Task: estimate the transition-state theory on rev-vdW-DF2//r2SCAN+rVV10 result for the etch step (*N)SiF3 + Cl(g) → *N• + SiClF3(g) (Cl• breaking the last Si-N back bond, from the Si side; once the site has reacted with 2 HF) on amorphous Si3N4 with 4.3 F and 4.3 NH per nm² (at a site where one Si atom starts bonded to F at 1.57, F at 1.58, F at 1.58, N at 1.67 Å, 1.16 nm² cell) (remark: r2SCAN+rVV10 missed its lab check on barriers; a higher saddle may lie on the way; its edge-sharing tetrahedra may be unusually reactive; one patch of a glass that a learned potential made; one site of one small amorphous model; semilocal DFT tends to lower or remove radicals' barriers; the products lie above the transition state; the surface is metastable, as it has a lower form).
Answer: log10 k (k in s⁻¹) at 25 °C, starting from the adsorbed state -5.8, log10 k (k in s⁻¹) at 250 °C, starting from the adsorbed state 2.2 and log10 k (k in s⁻¹) at 600 °C, starting from the adsorbed state 6.4

Task: estimate the transition-state theory on rev-vdW-DF2//r2SCAN+rVV10 result for the reaction Si3H8(g) → Si2H5* + SiH3* (dissociative adsorption) at two top atoms that face each other across a trough (bare Si and bare Si) on hydrogen-passivated silicon (110) surface outside the reaction site (1.25 nm² cell) (remark: r2SCAN+rVV10 missed its lab check on barriers).
Answer: log10 k (s⁻¹) for barrier crossing from the adsorbed state, 400 °C 9.5, log10 k (s⁻¹) for barrier crossing from the adsorbed state, 600 °C 10.3, log10 k (s⁻¹) for barrier crossing from the adsorbed state, 800 °C 10.8 and log10 k (s⁻¹) for barrier crossing from the adsorbed state, 1000 °C 11.2

Q: What does transition-state theory on RPBE//r2SCAN+rVV10 give for the reaction O-H* + AlBr3 → O-AlBr2* + HBr (first ligand exchange) on α-cristobalite SiO2(101) slab with 4.9 single Si–OH groups per square nanometer of surface (1.63 nm² cell) (remark: r2SCAN+rVV10 missed its lab check on barriers; a lower path may exist; this method's largest rise lies between other states)?
A: The log10 k for the surface reaction of the adsorbed reactant (k in s⁻¹, 100 °C) is 2.5, the log10 k for the surface reaction of the adsorbed reactant (k in s⁻¹, 200 °C) is 4.5, the log10 k for the surface reaction of the adsorbed reactant (k in s⁻¹, 300 °C) is 5.8 and the log10 k for the surface reaction of the adsorbed reactant (k in s⁻¹, 400 °C) is 6.7.